orthorhombic CoNb (space group Pmma) by rVV10 → volume 14.4 Å³ per atom
rhombohedral SnInCuBa (space group R3m), on the lattice of BaPdInSn by DFT-r2SCAN → mean distance to the nearest neighbour 2.915 Å, mean distance from the Cu site to its 6 nearest neighbours 2.796 Å
cubic Cd3Te2Cl2 (space group I213) by DFT-HSE06 → electron effective mass 0.20 electron masses
SiZr2TiO8 (space group Cmm2) by DFT-HSE06 → volume 10.8 Å³ per atom